Computed values

B5PAs4 [R3m] by SevenNet-l3i5 (machine-learned potential) => elastic constant C44 58.71 GPa, Poisson's ratio (Hill average) 0.289, Vickers hardness (empirical estimate) 9.611 GPa, longitudinal speed of sound in a polycrystal 6.749 km/s, transverse speed of sound in a polycrystal 3.676 km/s, elastic Debye temperature 511.9 K
K2Al3 [I4/mmm] by PET-OMat-S (machine-learned potential) => elastic constant C44 13.63 GPa, Poisson's ratio (Hill average) 0.234, longitudinal speed of sound in a polycrystal 5.028 km/s, transverse speed of sound in a polycrystal 2.961 km/s, elastic Debye temperature 312.2 K
rhombohedral Cu6Pt [R-3] by EAM (force field) => elastic constant C44 49.73 GPa, Poisson's ratio (Hill average) 0.324, longitudinal speed of sound in a polycrystal 4.355 km/s, transverse speed of sound in a polycrystal 2.220 km/s, elastic Debye temperature 326.6 K
tetragonal Cl4FFeK2 [P4/mmm] by SevenNet-0 (machine-learned potential) (remark: not the ground state) => elastic constant C44 9.62 GPa, Poisson's ratio (Hill average) 0.279, longitudinal speed of sound in a polycrystal 3.703 km/s, transverse speed of sound in a polycrystal 2.051 km/s, elastic Debye temperature 227.8 K
CdPtF6 [P-31c] by SevenNet-0 (machine-learned potential) => elastic constant C44 21.18 GPa, Poisson's ratio (Hill average) 0.331, longitudinal speed of sound in a polycrystal 2.966 km/s, transverse speed of sound in a polycrystal 1.492 km/s, elastic Debye temperature 204.6 K
tetragonal CdMoTa2 [P4/mmm] by PET-MAD-S 1.6 (machine-learned potential) => elastic constant C44 92.17 GPa, Poisson's ratio (Hill average) 0.319, longitudinal speed of sound in a polycrystal 4.133 km/s, transverse speed of sound in a polycrystal 2.133 km/s, elastic Debye temperature 271.8 K
trigonal Ag3IrNi4 [P3m1] by PET-OMat-S (machine-learned potential) => elastic constant C44 30.27 GPa, Poisson's ratio (Hill average) 0.361, longitudinal speed of sound in a polycrystal 4.378 km/s, transverse speed of sound in a polycrystal 2.042 km/s, elastic Debye temperature 284.4 K
rhombohedral AlIn4NSb4 [R3m] by PET-OMAD-S (machine-learned potential) => elastic constant C44 17.05 GPa, Poisson's ratio (Hill average) 0.387, longitudinal speed of sound in a polycrystal 3.345 km/s, transverse speed of sound in a polycrystal 1.434 km/s, elastic Debye temperature 156.8 K
Fe2NiB2 [P4/mbm] by PBEsol => elastic constant C44 202.4 GPa, Poisson's ratio (Hill average) 0.285, longitudinal speed of sound in a polycrystal 7.411 km/s, transverse speed of sound in a polycrystal 4.066 km/s, elastic Debye temperature 667.8 K
NiCrSb2 [P63/mmc], on the lattice of NiWSb2 by MACE-MPA-0 (machine-learned potential) => elastic constant C44 52.28 GPa, Poisson's ratio (Hill average) 0.321, longitudinal speed of sound in a polycrystal 3.472 km/s, transverse speed of sound in a polycrystal 1.783 km/s, elastic Debye temperature 222.2 K
CdB2O4 [I4/m] by MACE-MPA-0 (machine-learned potential) => elastic constant C44 17.59 GPa, Poisson's ratio (Hill average) 0.182, longitudinal speed of sound in a polycrystal 4.856 km/s, transverse speed of sound in a polycrystal 3.029 km/s, elastic Debye temperature 446.9 K
tetragonal Cr4GaTl [P4/nmm] by PET-OMat-S (machine-learned potential) (remark: doubtful: it relaxed to a cell whose proportions differ from the given one's by over 8%) => elastic constant C44 61.60 GPa, Poisson's ratio (Hill average) 0.100, longitudinal speed of sound in a polycrystal 3.650 km/s, transverse speed of sound in a polycrystal 2.433 km/s, elastic Debye temperature 323.3 K
cubic Ge3U [Pm-3m] by r2SCAN => elastic constant C44 76.21 GPa, Poisson's ratio (Hill average) 0.269, longitudinal speed of sound in a polycrystal 4.402 km/s, transverse speed of sound in a polycrystal 2.474 km/s, elastic Debye temperature 311.2 K
tetragonal MoV7 [I4/mmm] by PET-OMat-S (machine-learned potential) => elastic constant C44 5.03 GPa, Poisson's ratio (Hill average) 0.453
Zr2AgGa3 [R-3m] by PET-OMat-S (machine-learned potential) => elastic constant C44 62.12 GPa, Poisson's ratio (Hill average) 0.247, longitudinal speed of sound in a polycrystal 5.034 km/s, transverse speed of sound in a polycrystal 2.916 km/s, elastic Debye temperature 368.7 K
wurtzite gallium antimonide [P63mc] by PET-MAD-S 1.6 (machine-learned potential) => elastic constant C44 26.11 GPa, Poisson's ratio (Hill average) 0.237, Vickers hardness (empirical estimate) 4.740 GPa, longitudinal speed of sound in a polycrystal 4.072 km/s, transverse speed of sound in a polycrystal 2.389 km/s, elastic Debye temperature 256.9 K [experiment: GaSb (F-43m): Knoop hardness = 448 kgf/mm², or 4.39 GPa (single crystal), longitudinal speed of sound = 4.3 km/s, transverse speed of sound = 2.52 km/s, Debye temperature = 267 K; GaSb (sphalerite, F-43m): Poisson's ratio = 0.3]
ZrMoCN [R3m] by PET-MAD-S 1.6 (machine-learned potential) => elastic constant C44 143.9 GPa, Poisson's ratio (Hill average) 0.303, longitudinal speed of sound in a polycrystal 7.378 km/s, transverse speed of sound in a polycrystal 3.921 km/s, elastic Debye temperature 580.8 K
rhombohedral Co3FeNi3 [R3m] by EAM (force field) => elastic constant C44 56.18 GPa, Poisson's ratio (Hill average) 0.329, longitudinal speed of sound in a polycrystal 5.415 km/s, transverse speed of sound in a polycrystal 2.737 km/s, elastic Debye temperature 409.7 K
BePbN2 [I-42d] by MACE-MPA-0 (machine-learned potential) => elastic constant C44 95.10 GPa, Poisson's ratio (Hill average) 0.304, longitudinal speed of sound in a polycrystal 5.440 km/s, transverse speed of sound in a polycrystal 2.888 km/s, elastic Debye temperature 419.6 K
Sc3Ga2N5 [I-4m2], on the lattice of In3Ga2N5 by SevenNet-l3i5 (machine-learned potential) => elastic constant C44 67.22 GPa, Poisson's ratio (Hill average) 0.309, longitudinal speed of sound in a polycrystal 7.123 km/s, transverse speed of sound in a polycrystal 3.745 km/s, elastic Debye temperature 513.7 K
HfMnRhGe [F-43m] by r2SCAN => elastic constant C44 91.23 GPa, Poisson's ratio (Hill average) 0.300, longitudinal speed of sound in a polycrystal 5.322 km/s, transverse speed of sound in a polycrystal 2.845 km/s, elastic Debye temperature 388.8 K
tetragonal GeInV2 [P4/mmm] by PET-OMat-S (machine-learned potential) => elastic constant C44 31.89 GPa, Poisson's ratio (Hill average) 0.316, longitudinal speed of sound in a polycrystal 4.554 km/s, transverse speed of sound in a polycrystal 2.362 km/s, elastic Debye temperature 310.7 K
trigonal Cd4Hg2S5Se [P3m1] by Stillinger-Weber (force field) => elastic constant C44 29.58 GPa, Poisson's ratio (Hill average) 0.269, longitudinal speed of sound in a polycrystal 4.203 km/s, transverse speed of sound in a polycrystal 2.364 km/s, elastic Debye temperature 266.4 K
hexagonal Ga2Ir3Sr [P6/mmm] by PBEsol => elastic constant C44 82.29 GPa, Poisson's ratio (Hill average) 0.297, longitudinal speed of sound in a polycrystal 4.642 km/s, transverse speed of sound in a polycrystal 2.494 km/s, elastic Debye temperature 319.5 K
tetragonal Co2NiW [P4/mmm] by PET-OMat-S (machine-learned potential) => elastic constant C44 131.9 GPa, Poisson's ratio (Hill average) 0.305, longitudinal speed of sound in a polycrystal 5.567 km/s, transverse speed of sound in a polycrystal 2.946 km/s, elastic Debye temperature 431.8 K
tetragonal AlCdMg6 [P4/mmm] by SevenNet-l3i5 (machine-learned potential) => elastic constant C44 7.95 GPa, Poisson's ratio (Hill average) 0.399, longitudinal speed of sound in a polycrystal 4.448 km/s, transverse speed of sound in a polycrystal 1.827 km/s, elastic Debye temperature 221.5 K
trigonal Ca2Se3Y [P-3m1], using the Ca2YS3 cell parameters by MACE-MPA-0 (machine-learned potential) => elastic constant C44 72.62 GPa, Poisson's ratio (Hill average) 0.281, longitudinal speed of sound in a polycrystal 5.589 km/s, transverse speed of sound in a polycrystal 3.086 km/s, elastic Debye temperature 362.8 K
Zr4MoN4 [I4/m] by PET-OMAD-S (machine-learned potential) => elastic constant C44 102.2 GPa, Poisson's ratio (Hill average) 0.273, longitudinal speed of sound in a polycrystal 6.972 km/s, transverse speed of sound in a polycrystal 3.896 km/s, elastic Debye temperature 557.2 K
rhombohedral CuOSSc [R3m] by MACE-MPA-0 (machine-learned potential) => elastic constant C44 12.91 GPa, Poisson's ratio (Hill average) 0.345
LiZrCoSi [F-43m] by PBEsol => elastic constant C44 99.38 GPa, Poisson's ratio (Hill average) 0.250, longitudinal speed of sound in a polycrystal 6.798 km/s, transverse speed of sound in a polycrystal 3.923 km/s, elastic Debye temperature 551.9 K
SrAg6Si2 [P4/mmm] by PET-OMAD-S (machine-learned potential) => elastic constant C44 50.28 GPa, Poisson's ratio (Hill average) 0.344, longitudinal speed of sound in a polycrystal 4.028 km/s, transverse speed of sound in a polycrystal 1.964 km/s, elastic Debye temperature 249.4 K
tetragonal Au4In4Ni3PdPt4 [I4mm] by PET-OMat-S (machine-learned potential) => elastic constant C44 64.80 GPa, Poisson's ratio (Hill average) 0.415, longitudinal speed of sound in a polycrystal 3.508 km/s, transverse speed of sound in a polycrystal 1.337 km/s, elastic Debye temperature 177.6 K